BaSr(CN2)Br2 (space group Cm) was studied in r²SCAN, where its 4p orbital population per Br atom (occupied states) equals 5.8 and its band center ε_4p − E_VBM of occupied Br states equals -1.86 eV. Within r²SCAN, intermetallic TiWCr (space group I4mm) is found to have a chromium electric field gradient (V_zz) of 0.74 ×10²¹ V/m², a quadrupole asymmetry parameter for chromium of 0.00, a magnitude of C_Q(Cr) of 2.70 MHz and a highest pure quadrupole resonance frequency of chromium of 1.35 MHz. intermetallic Pd7AgAu4 (space group P-1) was studied in r²SCAN, where its Pd-4d N(E_F) per eV per Pd atom equals 1.20, its Ag-4d N(E_F) per eV per Ag atom equals 0.11 and its Au-5d N(E_F) per eV per Au atom equals 0.25. SrNiZn2 (space group R-3m) was studied in r²SCAN, where its width of the hyperbolic frequency range equals 0.04 eV and its average interband contribution to Im(ε) in the 800–2500 nm range equals 24. LaCu2O4 (lanthanum copper oxide) (space group C2/c) was studied in r²SCAN, where its ratio of bulk to shear moduli (K/G) equals 3.05, its P-wave velocity V_P equals 5.90 km s⁻¹, its transverse acoustic velocity equals 2.82 km s⁻¹, its mean sound speed equals 3.17 km s⁻¹, its Θ_D equals 412 K and its amorphous limit of the lattice thermal conductivity equals 1.2 W/(m K). Ag2NCl3 (space group C2/m) was studied in r²SCAN+rVV10, where its electron DOS effective mass equals 4.3 m0, its N_C (300 K) equals 2.2e+20 cm⁻³, its energy separation to the next conduction band equals 3.09 eV, its hole effective mass m_p* equals 1.8 m0, its valence-band density-of-states effective mass equals 4.1 m0 and its N_V (300 K) equals 2.1e+20 cm⁻³. Within r²SCAN, ScZr6N8 (scandium zirconium nitride) (space group Fm-3m) is found to have a real relative permittivity (n² − k²) at 633 nm of 1.2 and an imaginary relative permittivity (2nk) at 633 nm of 3.1. Within r²SCAN, intermetallic ScZrRhZn (space group F-43m) is found to have a ⟨q_Bader⟩(Sc) of 1.56 e, a ⟨q_Bader⟩(Zr) of 1.43 e, a ⟨q_Bader⟩(Rh) of -2.10 e and a ⟨q_Bader⟩(Zn) of -0.89 e. Within r²SCAN+rVV10, Na3InBr4 (sodium indium bromide) (space group P2/c) is found to have an average Bader volume of Na of 9.9 Å^3, an average Bader volume of In of 29.6 Å^3 and an average Bader volume of Br of 41.9 Å^3. NbPt5Cu (space group P4/mmm) was studied in r²SCAN, where its ⟨q_Bader⟩(Nb) equals 1.78 e, its ⟨q_Bader⟩(Pt) equals -0.42 e and its ⟨q_Bader⟩(Cu) equals 0.32 e. CoAuSn4 (space group P4/mmm) was studied in r²SCAN, where its 5p orbital population per Sn atom (occupied states) equals 2.6 and its centroid of the occupied Sn 5p PDOS (E_F = 0) equals -3.87 eV. AcCoPaO5 (actinium cobalt protactinium oxide) (space group C2/c) was studied in r²SCAN+U, where its formation enthalpy equals -3.21 eV per atom.